DFT results

Formula & System & Functional & Nb–O distance (bond broken in the reaction) [angstrom] & MBO of the Nb–O bond that breaks in the reaction & Si–N distance (bond broken in the reaction) [angstrom] & MBO of the Si–N bond that breaks in the reaction & Distance between the Nb and N atoms that become bonded in the reaction [angstrom] & Mayer bond order of the Nb–N bond formed in the reaction \\
\hline
the transition state of the gas-phase ligand exchange Nb(CH3O)5 + SiH3N(CH3)2 → Nb(N(CH3)2)(CH3O)4 + SiH3OCH3 & singlet path, step 2 of 2 & ωB97X-D3(BJ) & 3.20 & 0.04 & 2.96 & 0.07 & 2.01 & 0.81 \\